compound, symmetry, system, method, density of states within about 0.4 eV of the Fermi energy [states/eV per atom]
KAu4Sn2, I4/mcm, "Na_K defect, substituted fraction x = 1/4", GGA-PBE, 0.345
NbWMo2S8, Pmm2, "neutral W_Mo defect (site 2 of 2), 24 atoms per supercell", DFT-LDA, 0.299